Crystal & Symmetry & Functional & Remark & CBM effective mass [m0] \\
\hline
MgSeO₄ & I-4 & MS0 & - & 0.68 \\
BaCaZnP2 & Cmc21 & DFT (r2SCAN) & - & 0.34 \\
Mg₂Zn₃O₅ & Imm2 & DFT (PBEsol) & - & 0.24 \\
SrCa₃Cl₈ & Pm-3m & PBEsol+D3 & - & 0.66 \\
AgCuHgSnSe4 & I-4 & hybrid DFT (HSE06) & doubtful: the gap is so narrow that the bands may be inverted & 0.03 \\
HgMg₄S₂Te₃ & R3m & r²SCAN+rVV10 & - & 0.15 \\
RbSrCaO₆I & R3 & DFT (r2SCAN) & - & 0.59 \\
ScZnAlO4 & Imma & DFT (r2SCAN) & - & 0.39 \\
VNO5 & P4/nmm & rVV10 & doubtful: two programs disagree under rVV10 & 1.54 \\
BaO3 & Aea2 & DFT (r2SCAN) & doubtful: two programs disagree under PBEsol & 1.31 \\
Rb₂CdI₃Cl & Immm & EV93 & - & 0.49 \\
Ba4LiAg3P4 & Imm2 & DFT (PBEsol) & doubtful: the gap is so narrow that the bands may be inverted & 0.47 \\